{"compound": "InGaZnO₄ in the amorphous state", "system": "H atom (of a hydroxyl; nearest O at 0.996 and 1.80 Å; its O has Ga at 1.96 Å (which has 5 O), Zn at 2.12 Å (4 O), In at 2.40 Å (5 O)) at interstitial H (charge +1; as a hydroxyl; nearest metals Ga at 2.5 Å, Zn at 2.6 Å, Zn at 2.7 Å, In at 2.7 Å and Zn at 3.1 Å)", "method": "LAK on r2SCAN geometries", "remark": "such values missed their lab check, which had only other elements; a learned potential made the glass", "C_Q(²H) [MHz]": 0.205, "EFG tensor asymmetry": 0.05}